Calculated properties

V:Hf$_{0.5}$Zr$_{0.5}$O$_2$, monoclinic P21/c, with V on 12.5% and compensating vacancies on 3.12% of the cation sites, stress-free, one quasi-random Zr14Hf13V4O64 cell by DFT-PBEsol => mean static dielectric constant at fixed strain 21.6, minimum principal value of the static relative permittivity tensor at fixed strain 17.9, median principal value of the static relative permittivity tensor, constant strain 22.7, largest principal static relative permittivity ε^S 24.3
Na and Ga co-doped wurtzite ZnO (8.33% and 8.33% of cation sites, respectively), stress-free, one quasi-random Zn40Na4Ga4O48 cell by hybrid DFT (HSE06) (remark: not checked against measurements) => ε$_{11}$^S (static, ⊥ c) 8.29, clamped static relative permittivity along the c axis 9.24
polar orthorhombic (Pca21) Hf0.5Zr0.5O2 with Ge on 6.25% of the cation sites, clamped to the polar phase's (001) plane at +1% biaxial strain, in its own lowest orientation, one quasi-random Hf15Zr15Ge2O64 cell by DFT-PBEsol (remark: not checked against measurements) => calculated E$_g$ (counting any defect levels) 3.78 eV
SiH$_2$N(CH$_3$)$_2$* → N(CH$_3$)$_2$* + SiH$_2$* on the Sc/Si-terminated ScSi(010) surface (lattice parameters c < a < b) by harmonic transition-state theory on r²SCAN+rVV10//rev-vdW-DF2 (remark: the same calculation in rev-vdW-DF2 missed its lab check on barriers; the program warned about an electronic state; no saddle, as the path falls straight to the products) => decadic logarithm of the forward rate coefficient in s⁻¹ at 200 °C 10.8, decadic logarithm of the forward rate coefficient in s⁻¹ at 300 °C 11.2, decadic logarithm of the forward rate coefficient in s⁻¹ at 400 °C 11.4, log10 k$_b$ (s⁻¹ per site, unit coverages) at 300 °C 8.6
β-Si3N4(0001) with 6.0 OH and 6.0 NH per nm², carrying the product of O-H* + MoO2(acac)2 → O-MoO2(acac)* + Hacac, reaction MoO2(acac)* + H2 → MoHO(OH)(acac)*, 1.50 nm² cell, gas at 10 Pa by transition-state theory on ωB97M-V//r²SCAN+rVV10 (remark: not checked against measurements; the slab has a lower form; with estimated vibrations) => base-10 logarithm of the unimolecular rate constant from the adsorbed state in s⁻¹ at 250 °C -6.0
elementary step CH$_2$CH* + * → CH$_2$C* + H* on CoSi$_2$(111) with Si termination by RPBE//rev-vdW-DF2 (remark: not checked against measurements) => ΔE$_{rxn}$ (species adsorbed separately) 0.60 eV
Nd-doped m-Hf$_{0.5}$Zr$_{0.5}$O$_2$ (P21/c), 18.8 cat% Nd, with 4.69% compensating O vacancies, stress-free, one quasi-random Hf13Zr13Nd6O61 cell by hybrid DFT (HSE06) (remark: not checked against measurements; a more distorted form of the stress-free monoclinic phase is lower) => average ion-clamped dielectric constant ε$_∞$ 4.26
slab model of the orthorhombic Pca21 Hf$_{0.5}$Zr$_{0.5}$O$_2$ (101) surface (free-standing, 8 cation layers), polar axis c, Hf and Zr in alternate planes, at -1.5% biaxial strain, bare, faces named by its polarization as cut by HSE06 on r²SCAN+rVV10 geometries (remark: not checked against measurements; the film left that phase as it relaxed, and what it became depends on the search; the k-mesh can miss a band edge) => ionization potential (IP) on the positive-polarization side 7.33 eV, ionization potential (IP) of the negative polar face 7.13 eV, E$_{vac}$ − E$_{CBM}$ at the positive polar face 2.32 eV, electron affinity (negative polarization face) 2.12 eV, calculated E$_g$ (counting any surface states) 5.01 eV
silicon, Ta in an interstitial position (Ta$_{i}$) by DD-RSH-CAM (remark: a lower state may be missing; a charge may not be stable; this method missed its lab check on levels) => luminescence band width at 300 K for capture of an electron by the defect with charge +1 0.20 eV
CH$_3$O* → HCHO* + H* on Co(0001) by optB88-vdW//rev-vdW-DF2 (remark: the same calculation in rev-vdW-DF2 missed its lab check) => energy barrier for the surface reaction from the adsorbed initial state 1.00 eV
gas-phase protolysis Cu(Me-amd) + CH3OH → Cu(CH3O) + HMe-amd, HMe-amd: N,N'-dimethylacetamidine, Me-amd: N,N'-dimethylacetamidinate by PW6B95-D3(BJ)//ωB97X-D3(BJ) (remark: the same calculation in ωB97M-V missed its lab check on transition metals' reaction enthalpies) => ΔH$_r$(T = 298 K) 54.9 kJ/mol
elementary step RuH(PF$_3$)$_3$* + * → RuH(PF$_3$)$_2$* + PF$_3$* on Ru(0001) by rev-vdW-DF2 (remark: this method puts whole depositions too far uphill; a bond is so stretched that an adsorbate may be little more than its pieces; a ligand is bound by another atom than usual) => ΔE$_{rxn}$ (species adsorbed separately) -0.21 eV
Si-substituted rutile TiO$_2$ (1 Si_Ti per 8-f.u. cell), (001) film at +2% biaxial strain, space group C2, the ideal rutile cell's axes a ≤ b, single domain at 0 K and fixed strain by DFT-PBEsol (remark: the same calculation in r2SCAN+rVV10 missed its lab check; functionals disagree on how polar it is; the cell is polar, so this may be a frozen ferroelectric's response; undoped rutile TiO2 comes out much too soft) => minimum eigenvalue of the total (electronic + ionic) dielectric tensor 70.2, intermediate principal static dielectric constant 118, maximum static dielectric eigenvalue ε$_{max}$ 128
α-cristobalite SiO$_2$(101) with 4.9 single Si-OH groups per nm², reaction O-AlMe(OiPr)* → O-AlMe(OH)* + MeCH=CH2 (alkene elimination; following O-H* + AlMe2(OiPr) → O-AlMe(OiPr)* + CH4; the grafted Al is bonded to one O and one OH of the surface), 1.63 nm² cell by HSE06-D3(BJ)//r²SCAN+rVV10 (remark: not checked against measurements) => reaction energy with products at infinite separation 1.52 eV, reaction energy to separated products at the most favourable site found 0.96 eV, ΔE(ads. products), pre-desorption reaction energy 0.96 eV, desorption energy of the gaseous product 0.56 eV
IGZO [P2/m, #10], S-on-O substitution (SO), with its cations ordered, on the O site with 2 Ga + 2 Zn neighbours at a mean 1.99 Å, net spin 1 μB at charge +3 and 0 μB at charge +2, in a metastable form at charge +3 by DFT (r2SCAN) (remark: one charge is never the lowest (negative U); an unsure charge correction; one charge would lose its carrier to a band; such values missed their lab check) => 1D effective phonon energy ħΩ, charge +3, +3/+2 CCD 15 meV, E(q = +2, R$_{eq}$ of q = +3) − E(q = +2, R$_{eq}$ of q = +2) 0.76 eV, Huang–Rhys S of the final charge state +2 after a vertical transition at the geometry of charge state +3 31, 1D effective phonon energy ħΩ, charge +2, +3/+2 CCD 18 meV, luminescence band width at 0 K for capture of an electron by the defect with charge +3 0.39 eV
a-Ga-Zn-O (Ga:Zn = 5:1) containing an O_i defect, at a site where it rests at charge 0 as a peroxide ion, with O bonded to Ga at 2.06 Å, Ga at 2.07 Å, and O bonded to Ga at 1.93 Å, Ga at 2.06 Å by DFT (r2SCAN) (remark: a learned potential made the glass; not checked against measurements, and a related check on crystals missed; one site in one model) => (−2/0) transition level above the valence band 0.71 eV